Calculated properties

compound & symmetry & case & theory & remark & result \\
\hline
diamond cubic Si & Fd-3m, #227 & interstitial Fe adjacent to a B substitutional, charge 0, spin 3/2, about C3v symmetry, nucleus: Si with 4 Si at 2.36 to 2.47 Å and 1 Fe at 2.41 Å, 2.41 Å from the atom with the most spin, mean of 3 alike & HSE06 & - & site spin magnetisation (Voronoi-cell integration) 0.055 electrons; integrated s spin density inside the atomic PAW sphere 0.002 electrons; p-orbital spin population in the atom's PAW sphere 0.025 electrons; d contribution to the site's PAW-sphere spin magnetisation -0.003 electrons \\
4H-SiC & - & vacant C site adjacent to Si-site Al, 4H polytype, charge -2, spin 1/2, on the hexagonal site of Si and the quasi-cubic site of C, about Cs symmetry, nucleus: C with 4 Si at 1.89 to 1.90 Å, 4.82 Å from the atom with the most spin, mean of 2 alike & r2SCAN on HSE06 geometries & - & site spin magnetisation (Voronoi-cell integration) 0.002 electrons \\
ferroelectric orthorhombic HfO2 & - & O-site N, charge +2, spin 1/2, on the O site with 3 Hf at a mean 2.10 Å, about C1 symmetry, nucleus: Hf with 7 O at 2.08 to 2.28 Å, 3.08 Å from the atom with the most spin & PBEsol on HSE06 geometries & the electron may be partly the host's own & site spin magnetisation (Voronoi-cell integration) 0.010 electrons \\
β-Si3N4 & P63/m & vacancy of N, charge +2, spin 1/2, on the N site with 3 Si at a mean 1.73 Å, about Cs symmetry, nucleus: Si with 3 N at 1.68 Å, 3.5 Å from the atom with the most spin & DD-PBE0 on HSE06 geometries & this charge is never the stable one & site spin magnetisation (Voronoi-cell integration) 0.194 electrons \\